Simulation summary

Calculations on H at an interstitial site near the interface between the MoS<sub>2</sub> monolayer and its amorphous Al<sub>2</sub>O<sub>3</sub> overlayer (depth 0.1 Å in 1L-MoS<sub>2</sub> (from interface 2), 1 O neighbours at q = +1, 1 Al neighbours at q = -1) with HISS (remark: one site in one model; one charge is only metastable; includes a wider rearrangement of the stack; not converged with the cell's size; the same calculation in HSE06 missed its lab check) yield a transition level above valence band of monolayer MoS2 (0/-1) of 3.36 eV.